TiMnCo4 (F-43m) by r2SCAN meta-GGA => volume 12.2 A^3/atom
TlGd₂CuS₄ (Cmcm) by r2SCAN meta-GGA => volume 23.5 A^3/atom
NaSbSeS (R3m) by r2SCAN meta-GGA => volume 24.3 A^3/atom
Pd₅AuP (P4/mmm) by r2SCAN meta-GGA => volume 15.3 A^3/atom
LaAu₃ (Pmmn) by r2SCAN meta-GGA => volume 22.5 A^3/atom
Hf₄AuIn (P4/mmm) by r2SCAN meta-GGA => volume 21.2 A^3/atom
Tl₃MnAl₂Te₆ (C2/m) by r2SCAN+rVV10 => volume 28.8 A^3/atom
CsTl₂AgTe₂ (Pmc2₁) by r2SCAN+rVV10 => volume 36.1 A^3/atom
Sc₆NiIr₅ (Cmmm) by r2SCAN meta-GGA => volume 16.4 A^3/atom
C10H21NO7 (P21) by r2SCAN+rVV10 => volume 7.9 A^3/atom
Ca₃Cu₂Al₇ (R3̄m) by r2SCAN meta-GGA => volume 19.1 A^3/atom
KNa₂MgH₅ (Immm) by r2SCAN meta-GGA => volume 13.9 A^3/atom
CaScAuSn (F4̄3m) by r2SCAN meta-GGA => volume 23.2 A^3/atom
PuO₂(SeO₃) (P2₁/m) by r2SCAN+rVV10 => volume 14.7 A^3/atom
K₂SiN₂ (Ibam) by r2SCAN meta-GGA => volume 16.5 A^3/atom
Ba₉PdPt₃ (P2₁/m) by r2SCAN meta-GGA => volume 44.9 A^3/atom
BaCuZn₄ (C2/m) by r2SCAN meta-GGA => volume 20.5 A^3/atom
Nb₄VRu (P4/mmm) by r2SCAN meta-GGA => volume 16.5 A^3/atom
SrAcNpN4 (I4mm) by r2SCAN meta-GGA => volume 16.8 A^3/atom
Rb₂CrNpSe₄ (P2/m) by r2SCAN+rVV10 => volume 28.3 A^3/atom
Hf₂CrZn (P4/mmm) by r2SCAN meta-GGA => volume 17.6 A^3/atom
Rb₂SnI₂Br₄ (I4/mmm) by r2SCAN+rVV10 => volume 36.2 A^3/atom
CaBi₂S₂F₄ (I4/mmm) by r2SCAN meta-GGA => volume 16.4 A^3/atom
C₂H₁₈F₆N₈O₂Si (P1̄) by r2SCAN+rVV10 => volume 8.2 A^3/atom